First-principles data

As at the Se position (AsSe) in orthorhombic Ga2SSe2 [Imm2, No. 44] (1 in 18) was studied in PBEsol, where its substitutional energy equals 1.60 eV.

Within PET-OMAD-S (machine-learned potential), Cu at the Pd position (CuPd) (next to 6 Au and 6 Pd) in monoclinic intermetallic Pd5Au6 [C2/m, No. 12] (1 in 15) is found to have a substitutional energy of -0.08 eV.

Within LDA, As at the Te position (AsTe) (site 1 of 4) in triclinic HfZr2Se2Te4 [P1, No. 1] (1 in 16) (remark: doubtful: it includes the strain energy of another functional's geometry) is found to have a substitutional energy of 0.52 eV.

Within HSE06, Al substituting for Ge (site 5 of 5) in Sn3Ge5SeTe7 [P1] (1 in 10) (remark: doubtful: it includes the strain energy of another functional's geometry) is found to have a substitutional energy of -0.14 eV.

Within PBEsol, Ti at the Hf position (TiHf) (site 2 of 2) in rhombohedral hafnium niobium nitride Hf5NbN6 [R32, No. 155] (1 in 20) is found to have a substitutional energy of 0.28 eV.

Al at the B position (AlB) in tetragonal cobalt boride Co2B [I4/mcm, No. 140] (1 in 8) was studied in vdW-DF-cx (remark: doubtful: it includes the strain energy of another functional's geometry), where its substitutional energy equals 1.88 eV.

Within SevenNet-0 (machine-learned potential), Fe at the Ta position (FeTa) in trigonal tantalum silicide TaSi2 [P3112, No. 151] (1 in 9) is found to have a substitutional energy of 1.56 eV.

Within PBEsol, Au substituting for Si in Si2N2O [Cmc21] (1 in 16) is found to have a substitutional energy of 9.97 eV.

Within PBEsol+D3, Cd at the Ga position (CdGa) (site 1 of 2) in rhombohedral ordered In0.5Ga0.5Se [R3m, No. 160] (1 in 8) (remark: doubtful: it includes the strain energy of another functional's geometry) is found to have a substitutional energy of 0.75 eV.

Al at the Sn position (AlSn) in rhombohedral intermetallic Sc4Au3Sn [R-3m, No. 166] (1 in 4) was studied in r2SCAN, where its substitutional energy equals 0.19 eV.

Zr at the Nb position (ZrNb) in monoclinic tantalum niobium molybdenum carbide Ta5Nb2MoC8 [C2/m, No. 12] (1 in 4) was studied in r2SCAN, where its substitutional energy equals -0.87 eV.

Within N12, F at the C position (FC) in cubic tantalum aluminum carbide Ta3Al2C [P4132, No. 213] (1 in 4) is found to have a substitutional energy of 0.66 eV.

Within LDA, Se at the Te position (SeTe) in monoclinic cesium aluminum telluride CsAlTe2 [C2/c, No. 15] (1 in 24) (remark: doubtful: it includes the strain energy of another functional's geometry) is found to have a substitutional energy of -0.62 eV.

Pd at the Ir position (PdIr) (site 1 of 2) in hexagonal intermetallic BaIr [P63/mmc, No. 194] (1 in 16) was studied in r2SCAN, where its substitutional energy equals -0.54 eV.

Within PBEsol, Hf at the Ti position (HfTi) in tetragonal titanium tantalum nitride Ti4TaN4 [I4/m, No. 87] (1 in 16) is found to have a substitutional energy of 0.40 eV.

Within MACE-MPA-0 (machine-learned potential), Ga at the Si position (GaSi) (site 1 of 2) in trigonal Ti2SiMoC4 [P3m1, No. 156] (1 in 6) is found to have a substitutional energy of 1.04 eV.